Calculated properties

| formula | space group | system | theory | remark | result |
|---|---|---|---|---|---|
| one Ni atom on suspended single-layer 1H-NbS2 with two vertically aligned S vacancies, one per face | - | - | r2SCAN+rVV10 on rev-vdW-DF2 geometries | this method missed its lab check; noisy, as this method makes the sheet falsely magnetic | E_ads at the most favorable site, referenced to the isolated atom, positive for binding 4.55 eV; energy at the top of the pass-through barrier, relative to the atom far from the sheet -3.57 eV; most favourable site energy, adatom on the perfect sheet taken as zero -0.39 eV; transition-state energy for passing through the sheet, relative to an adatom on the pristine sheet 0.60 eV |
| copper (Cu) | Fm-3m | Mo_Cu-H_i pair, separated by 1.87 Å, 4 host atoms adjacent to both, 5 Cu around H, 108-site supercell | r2SCAN meta-GGA | not checked against measurements | E_bind (> 0 attractive, < 0 repulsive) 0.216 eV |
| one Re atom on free-standing monolayer 1H-TaS2 with one Ta vacancy | - | - | r2SCAN+rVV10 on rev-vdW-DF2 geometries | this method missed its lab check; a second code binds it more weakly; noisy, as this method makes the sheet falsely magnetic | E_ads at the most favorable site, referenced to the isolated atom, positive for binding 12.84 eV |
| Ir | Fm-3m | N-O pair (interstitial N and O off-centre on a vacant Ir site), 108-site supercell | PBEsol on rescaled r2SCAN geometries | not checked against measurements; may include binding to the vacancy beside O; the interaction reaches far, so further shells and periodic images may matter | binding energy of the lowest-energy configuration found (positive = attractive) 0.976 eV |
| individual Ir atom on a substrate-free, vacancy-free h-BN single layer | - | - | r2SCAN+rVV10 | this method missed its lab check | E_ads at the most favorable site, referenced to the isolated atom, positive for binding 1.06 eV; energy at the top of the pass-through barrier, relative to the atom far from the sheet 4.83 eV; adsorption energy at the most stable site relative to bulk Ir, negative if more stable than the bulk 6.52 eV; transition-state energy for passing through the sheet, relative to bulk Ir 12.41 eV |
| one Ta atom on defect-free freestanding single-layer 1H-MoTe2 | - | - | r2SCAN+rVV10 | this method missed its lab check | E_ads at the most favorable site, referenced to the isolated atom, positive for binding 6.43 eV; adsorption energy at the most stable site relative to bulk Ta, negative if more stable than the bulk 1.87 eV |
| W single atom on freestanding 1H-MoS2 (monolayer) with a 21.8° tilt grain boundary of 5-7 dislocation cores and Mo-Mo bonds | - | - | rev-vdW-DF2 on r2SCAN+rVV10 geometries | the same calculation in r2SCAN+rVV10 missed its lab check | E_ads at the most favorable site, referenced to the isolated atom, positive for binding 6.87 eV; energy at the top of the pass-through barrier, relative to the atom far from the sheet -6.33 eV; most favourable site energy, adatom on the perfect sheet taken as zero -4.73 eV; transition-state energy for passing through the sheet, relative to an adatom on the pristine sheet -4.19 eV |
| individual Cs atom on a substrate-free, vacancy-free h-BN single layer | - | - | rev-vdW-DF2 on r2SCAN+rVV10 geometries | the same calculation in r2SCAN+rVV10 missed its lab check | E_ads at the most favorable site, referenced to the isolated atom, positive for binding 0.30 eV; energy at the top of the pass-through barrier, relative to the atom far from the sheet 12.86 eV |
| Co adatom on free-standing 1H-WS2 monolayer with a W monovacancy | - | - | RPBE on r2SCAN+rVV10 geometries | the same calculation in r2SCAN+rVV10 missed its lab check | E_ads at the most favorable site, referenced to the isolated atom, positive for binding 6.90 eV; most favourable site energy, adatom on the perfect sheet taken as zero -5.20 eV |
| one Sb atom on free-standing monolayer 1T-HfS2 with one S vacancy in the upper face | - | - | r2SCAN+rVV10 | this method missed its lab check; may not be converged | E_ads at the most favorable site, referenced to the isolated atom, positive for binding 3.34 eV; energy at the top of the pass-through barrier, relative to the atom far from the sheet 1.40 eV; adsorption energy at the most stable site relative to bulk Sb, negative if more stable than the bulk -0.55 eV; transition-state energy for passing through the sheet, relative to bulk Sb 4.19 eV; most favourable site energy, adatom on the perfect sheet taken as zero -2.87 eV; transition-state energy for passing through the sheet, relative to an adatom on the pristine sheet 1.87 eV |
| Ti adatom on a free-standing 1H-MoS2 monolayer with a single top-side S vacancy, biaxially stretched by 6% | - | - | RPBE on r2SCAN+rVV10 geometries | the same calculation in r2SCAN+rVV10 missed its lab check | E_ads at the most favorable site, referenced to the isolated atom, positive for binding 5.37 eV; energy at the top of the pass-through barrier, relative to the atom far from the sheet -4.11 eV; most favourable site energy, adatom on the perfect sheet taken as zero -2.69 eV; transition-state energy for passing through the sheet, relative to an adatom on the pristine sheet -1.43 eV |
| nickel monoaluminide (NiAl) | Pm-3m | pair of carbon atoms substituting for nickel in off-center positions, CsCl-type host, 108-site simulation cell, actual pair spacing 3.62 Å vs 4.96 Å between lattice sites, 1 host atom adjacent to both, each C neighboring 1 Ni and 4 Al | PBEsol on rescaled r2SCAN geometries | not checked against measurements; the lone C has another site of nearly the same energy; may include binding to the vacancy beside C | E_bind (> 0 attractive, < 0 repulsive) -0.009 eV |
| isolated Ni atom on free-standing monolayer 1H-MoS2 stretched biaxially by 2%, with two closest-spaced S vacancies on opposite faces | - | - | RPBE on r2SCAN+rVV10 geometries | the same calculation in r2SCAN+rVV10 missed its lab check | E_ads at the most favorable site, referenced to the isolated atom, positive for binding 3.52 eV; most favourable site energy, adatom on the perfect sheet taken as zero -0.79 eV |
| one Pb atom on free-standing graphene with a trivacancy | - | - | rev-vdW-DF2 on r2SCAN+rVV10 geometries | the same calculation in r2SCAN+rVV10 missed its lab check | E_ads at the most favorable site, referenced to the isolated atom, positive for binding 3.99 eV; energy at the top of the pass-through barrier, relative to the atom far from the sheet -1.98 eV; most favourable site energy, adatom on the perfect sheet taken as zero -3.52 eV; transition-state energy for passing through the sheet, relative to an adatom on the pristine sheet -1.51 eV |
| one antimony atom on an unsupported 1H-phase MoSe2 monolayer with one selenium vacancy on the upper side | - | - | RPBE on r2SCAN+rVV10 geometries | the same calculation in r2SCAN+rVV10 missed its lab check | E_ads at the most favorable site, referenced to the isolated atom, positive for binding 2.57 eV; energy at the top of the pass-through barrier, relative to the atom far from the sheet 3.85 eV; most favourable site energy, adatom on the perfect sheet taken as zero -2.65 eV; transition-state energy for passing through the sheet, relative to an adatom on the pristine sheet 3.78 eV |
| one V atom on free-standing monolayer 1H-MoS2 with one S vacancy in the upper face | - | - | RPBE on r2SCAN+rVV10 geometries | the same calculation in r2SCAN+rVV10 missed its lab check | E_ads at the most favorable site, referenced to the isolated atom, positive for binding 3.63 eV; energy at the top of the pass-through barrier, relative to the atom far from the sheet -0.23 eV; most favourable site energy, adatom on the perfect sheet taken as zero -1.61 eV; transition-state energy for passing through the sheet, relative to an adatom on the pristine sheet 1.79 eV |
| one Au atom on free-standing monolayer 1H-MoSe2 with a vacancy of one Mo and all its six Se neighbours | - | - | rev-vdW-DF2 on r2SCAN+rVV10 geometries | the same calculation in r2SCAN+rVV10 missed its lab check; the empty opening is metastable | E_ads at the most favorable site, referenced to the isolated atom, positive for binding 4.98 eV; most favourable site energy, adatom on the perfect sheet taken as zero -4.04 eV |
| isolated H atom on a freestanding graphene monolayer with a single C vacancy defect | - | - | RPBE-D3(0) on r2SCAN+rVV10 geometries | barely checked against measurements | binding energy E_b at the lowest-energy site (with respect to the isolated atom, positive for binding) 4.40 eV; energy relative to ½ H2 (at its deepest site) -2.11 eV; energy relative to an adatom on the pristine sheet (at its deepest site) -3.57 eV |
| Mo adatom on free-standing 1H-TaS2 monolayer with a Ta monovacancy | - | - | rev-vdW-DF2 | the same calculation in r2SCAN+rVV10 missed its lab check | E_ads at the most favorable site, referenced to the isolated atom, positive for binding 11.71 eV; adsorption energy at the most stable site relative to bulk Mo, negative if more stable than the bulk -4.95 eV; most favourable site energy, adatom on the perfect sheet taken as zero -6.70 eV |
| Mo | Im-3m | C-C pair (interstitial C), 108-site supercell, 2.45 Å apart, sharing 3 host neighbours, each C beside 6 Mo | RPBE on rescaled r2SCAN geometries | not checked against measurements; the interaction reaches far, so further shells and periodic images may matter | E_bind (> 0 attractive, < 0 repulsive) -0.602 eV |
| one Y atom on suspended single-layer 1H-MoSe2 with two vertically aligned Se vacancies, one per face | - | - | rev-vdW-DF2 on r2SCAN+rVV10 geometries | the same calculation in r2SCAN+rVV10 missed its lab check | E_ads at the most favorable site, referenced to the isolated atom, positive for binding 4.83 eV; energy at the top of the pass-through barrier, relative to the atom far from the sheet -2.06 eV; most favourable site energy, adatom on the perfect sheet taken as zero -2.79 eV; transition-state energy for passing through the sheet, relative to an adatom on the pristine sheet -0.02 eV |
| single Mo atom on freestanding pristine monolayer 1T-PtSe2 | - | - | HSE06+rVV10 on r2SCAN+rVV10 geometries | the same calculation in r2SCAN+rVV10 missed its lab check; may not be converged | E_ads at the most favorable site, referenced to the isolated atom, positive for binding 3.55 eV; energy at the top of the pass-through barrier, relative to the atom far from the sheet -1.47 eV |
| one Sn adatom on Stone-Wales-defective free-standing graphene | - | - | RPBE on r2SCAN+rVV10 geometries | the same calculation in r2SCAN+rVV10 missed its lab check | E_ads at the most favorable site, referenced to the isolated atom, positive for binding 0.72 eV; energy at the top of the pass-through barrier, relative to the atom far from the sheet 5.83 eV; most favourable site energy, adatom on the perfect sheet taken as zero -0.75 eV; transition-state energy for passing through the sheet, relative to an adatom on the pristine sheet 5.80 eV |
| one Fe atom on free-standing monolayer h-BN with a single B vacancy | - | - | rev-vdW-DF2 on r2SCAN+rVV10 geometries | the same calculation in r2SCAN+rVV10 missed its lab check | E_ads at the most favorable site, referenced to the isolated atom, positive for binding 8.64 eV; energy at the top of the pass-through barrier, relative to the atom far from the sheet -7.69 eV; most favourable site energy, adatom on the perfect sheet taken as zero -8.35 eV; transition-state energy for passing through the sheet, relative to an adatom on the pristine sheet -7.40 eV |
| Mg/h-BN free-standing monolayer with a pentagon-heptagon grain boundary, tilt angle 21.8°, homoelemental N-N bonds (one Mg atom) | - | - | RPBE on r2SCAN+rVV10 geometries | the same calculation in r2SCAN+rVV10 missed its lab check | E_ads at the most favorable site, referenced to the isolated atom, positive for binding 0.15 eV; most favourable site energy, adatom on the perfect sheet taken as zero -0.20 eV |
| ruthenium metal (Ru) | P6_3/mmc | O–O interstitial–interstitial complex, 96-atom host supercell | r2SCAN meta-GGA | not checked against measurements; the interaction reaches far, so further shells and periodic images may matter | binding energy of the lowest-energy configuration found (positive = attractive) 0.449 eV |
| Ta adatom on free-standing 1H-MoSe2 monolayer with a Mo monovacancy | - | - | HSE06+rVV10 on r2SCAN+rVV10 geometries | the same calculation in r2SCAN+rVV10 missed its lab check | E_ads at the most favorable site, referenced to the isolated atom, positive for binding 15.27 eV; most favourable site energy, adatom on the perfect sheet taken as zero -12.88 eV |
| Pt single atom + V_S(top) + V_S(bottom), nearest pair, in free-standing 1T-HfS2 monolayer | - | - | rev-vdW-DF2 on r2SCAN+rVV10 geometries | the same calculation in r2SCAN+rVV10 missed its lab check | E_ads at the most favorable site, referenced to the isolated atom, positive for binding 7.36 eV; energy at the top of the pass-through barrier, relative to the atom far from the sheet -5.95 eV; most favourable site energy, adatom on the perfect sheet taken as zero -2.75 eV; transition-state energy for passing through the sheet, relative to an adatom on the pristine sheet -1.34 eV |
| one Fe atom on free-standing monolayer 1H-MoTe2 with one Te vacancy in the upper face | - | - | RPBE on r2SCAN+rVV10 geometries | the same calculation in r2SCAN+rVV10 missed its lab check | E_ads at the most favorable site, referenced to the isolated atom, positive for binding 3.50 eV; energy at the top of the pass-through barrier, relative to the atom far from the sheet -0.76 eV; most favourable site energy, adatom on the perfect sheet taken as zero -2.52 eV; transition-state energy for passing through the sheet, relative to an adatom on the pristine sheet 0.22 eV |
| single Pt atom on defective monolayer h-BN (divacancy, free-standing) | - | - | rev-vdW-DF2 on r2SCAN+rVV10 geometries | the same calculation in r2SCAN+rVV10 missed its lab check | E_ads at the most favorable site, referenced to the isolated atom, positive for binding 8.19 eV; energy at the top of the pass-through barrier, relative to the atom far from the sheet -7.93 eV; most favourable site energy, adatom on the perfect sheet taken as zero -6.40 eV; transition-state energy for passing through the sheet, relative to an adatom on the pristine sheet -6.14 eV |
| Al | Fm-3m | Cu-Ti pair (Cu on Al's site and Ti on Al's site), 108-site supercell, 4.85 Å apart, on lattice sites 4.88 Å apart, sharing 2 host neighbours | RPBE on rescaled r2SCAN geometries | the same calculation in r2SCAN missed its lab check on indium's pairs in Cu and Ag; takes r2SCAN's k-mesh correction, which is too large for this functional; may not be converged with the k-mesh | E_bind (> 0 attractive, < 0 repulsive) 0.070 eV |
| copper dialuminide (CuAl2) | I4/mcm | pair of hydrogen and oxygen interstitials, solutes separated by 4.39 Å in a θ-phase supercell of 96 sites, no host atom adjacent to both, 2 Al next to H and 4 Al next to O | r2SCAN meta-GGA | not checked against measurements | E_bind (> 0 attractive, < 0 repulsive) 0.023 eV |